{"formula": "CsScO2", "sg": "Fd-3m", "xc": "r²SCAN", "G-modulus [GPa]": 16, "elastic modulus [GPa]": 45}
{"formula": "LiSrAs(001)", "sg": "Pnma, No. 62", "xc": "r2SCAN+rVV10", "γ_surf [J/m^2]": 0.86}
{"formula": "Hf2TiO6", "sg": "Pbcn", "case": "(311) surface", "xc": "r2SCAN+rVV10", "γ_surf [J/m^2]": 1.54}
{"formula": "bridgmanite (MgSiO3)", "sg": "Pnma", "xc": "DD-r2SCANH", "calculated bandgap energy [eV]": 9.97, "experimental value": "MgSiO3 (enstatite, Pbca): band gap = 8.8 eV (300 K, normal-incidence specular reflectance)"}
{"formula": "CrP2O7", "sg": "P21", "case": "temperature: 300", "xc": "HSE", "proportion of heat-carrying phonon scattering due to 4-phonon interactions at 300 K (Peierls-Boltzmann equation, HSE06 hybrid functional) [%]": 20.6, "phonon mean-free-path at a normalised accumulated thermal conductivity of 0.5 at 300 K (Peierls–Boltzmann equation, HSE06) [nm]": 16.2}
{"formula": "Ba₂Sc₂O₅", "sg": "Pbam, No. 55", "xc": "PBE0", "ΔHf [eV per atom]": -3.28}
{"formula": "NbPtSi", "sg": "Pnma, No. 62", "xc": "Ziman's formula (on r2SCAN's electron-phonon coupling, with PBEsol's spin-orbit correction)", "r2SCAN phonon-limited temperature coefficient of resistivity α at 300 K with any correction for spin-orbit coupling [% per K]": 0.356}
{"formula": "zinc-blende CdSe", "case": "gap: G0W0, wavelength: 589, thickness: 50", "xc": "an independent-particle absorption spectrum (r2SCAN, shifted to G0W0's gap)", "calculated blueshift of the optical absorption onset from the electronic band gap [eV]": 0.02, "refractive index at a wavelength of 589 nm": 2.68, "birefringence (λ = 589 nm)": 0.000, "experimental value": "CdSe (P63mc): refractive index = 2.542 (at 1014 nm), size of the birefringence = 0.019 (single crystal, positive (ne > no))"}
{"formula": "Na2Zr(OH)6", "sg": "R3", "xc": "r2SCAN+rVV10", "ΔHf [eV per atom]": -1.78}
{"formula": "SnVO₄", "sg": "Cmmm, No. 65", "xc": "Boltzmann equation in the hybrid HSE06", "remark": "without scattering by spins", "κL,max/κL,min at 300 K (HSE06, BTE)": 1.86, "HSE06 Boltzmann-transport lattice thermal conductivity κl along the poorest-conducting direction at 300 K [W m⁻¹ K⁻¹]": 12.94, "mean phonon thermal conductivity at 300 K from Boltzmann transport with the HSE06 hybrid functional [W m⁻¹ K⁻¹]": 18.46}
{"formula": "MgMnCl₄", "sg": "R-3m, No. 166", "xc": "r2SCAN+U+rVV10", "mass per unit volume [g/cm3]": 2.72, "energy relative to competing phases [meV per atom]": 1}
{"formula": "MgHfN₂", "sg": "R-3m, No. 166", "xc": "r²SCAN", "remark": "without LO-TO splitting", "top zone-centre optical mode [cm^-1]": 663}
{"formula": "β-WB", "sg": "Cmcm", "xc": "optB86b-vdW", "ΔHf [eV per atom]": -0.35, "experimental value": "WB (I41/amd): formation enthalpy = -17 kcal/mol, or -0.369 eV/atom (298 K)"}
{"formula": "Ba₂HfSnO₆", "sg": "Fm-3m, No. 225", "xc": "HSE", "calculated minimum direct band gap [eV]": 5.83}
{"formula": "Cu₂ZnGeTe₄", "sg": "I-4, No. 82", "xc": "HSE", "calculated minimum direct band gap [eV]": 0.76}
{"formula": "Ti₄ZnBi₂", "sg": "I4/mcm, No. 140", "xc": "r²SCAN", "G-modulus [GPa]": 49, "elastic modulus [GPa]": 123}